Computed values

intermetallic CuAuSn₆Bi₂ (space group C2) by PBEsol => mean distance from the Cu site to its 8 nearest neighbours 2.802 Å